Calculated properties

Compound  System  Method  Remark  Result
Ge–H bond oxidation in GeH2(GeH3)-H (Ge cluster model) by aqueous HO2⁻  3 further explicit waters, etchant at 1 mol/L, one-step oxidation  PBE0-D3(BJ)/SMD//B3LYP-D4  this method missed its lab check  Gibbs free energy of the reactant complex relative to the separated reactants at 25 °C 19.5 kJ mol⁻¹; ΔG‡ relative to separated reactants (Ge-O and H-O forming, Ge-H and O-O breaking, 25 °C) 113.8 kJ mol⁻¹; ΔGPC relative to isolated reactants (T = 25 °C) -335.3 kJ mol⁻¹
silanol-terminated SiO2 (α-cristobalite, (101) face) with 4.9 single ≡Si–OH sites per nm²  O atom (in C13H17HfO4; bonded to 2 O) of the adsorbed product of the step O-Hf(MeCp)2(OMe)* + O3 → O-Hf(MeCp)(OMe)(MeCpO3)* (earlier: Hf(MeCp)2Me(OMe) binds at O-H and loses Me as CH4), coverage 0.61 per nm²  HSE06 ΔSCF on r2SCAN+rVV10 geometries  its lab check passed, but had no case like this; the product may have lower forms; less sure, as electrons probably drifted into a level that the hole pulls down  O 1s core ionization energy (relative to the vacuum level of the surface with no adsorbate, calibrated using one experimental peak) 540.36 eV; XPS chemical shift of O 1s from the substrate component 2.41 eV